Si: the Si(001) surface with 1 B and 4 Cl added, structure 56fa09 was studied in PBEsol, where its energy difference ΔE with respect to the starting configuration equals -1.09 eV.